Simulation summary

Compound	Space group	Case	Method	Remark	Result
amorphous InGaZnO4 cooled from the melt at 3 K/ps	-	In atom (bonded to 5 O at 2.01 to 2.35 Å), defect-free, melt-quenched sample 7	LAK on r2SCAN geometries	such values missed their lab check, which had only other elements; a learned potential made the glass	¹¹⁵In NMR quadrupolar coupling parameter C_Q -315 MHz
titanium monosilicide	Pnma	suspended 0.48 nm diameter [001]-oriented nanowire, 6 atoms/cell, cell formula Ti3Si3	r²SCAN	not checked against measurements; partly reconstructed from the ideal cut; magnetic here, unlike the bulk, perhaps spuriously	E − E_bulk per atom at 0 K 1.581 eV/atom; energy relative to bulk, normalised to the nominal surface area (T = 0 K) 2.04 J m-2
chlorine-doped SnO2 (space group P42/mnm) with 3.12% of the oxygen substituted (1.7×10²¹ dopant atoms/cm³)	-	periodically arranged neutral dopants, cell fixed to the undoped r2SCAN one, site point group mm2, spin-orbit interaction omitted	r²SCAN	the same calculation in HSE06 missed its lab check; another form is close in energy, and other methods may prefer it	Drude effective mass in the c direction of the dopant-free host with the same number of electrons in rigid bands 0.399 mₑ; in-plane (⊥ c) electron optical mass for the rigid-band host at equal carrier concentration 0.489 mₑ
perovskite KTaO3	-	(001) film at -2% biaxial strain, space group P4mm	r2SCAN+rVV10	not checked against measurements	strain energy E_strain relative to the zero-stress cell 82.6 meV per formula unit; average biaxial stress (+ tensile, − compressive) -10.2 GPa